Computed values

compound & symmetry & theory & volume [Å³ per atom] \\
\hline
B$_{2}$AsN & R3m & DFT-r2SCAN & 10 \\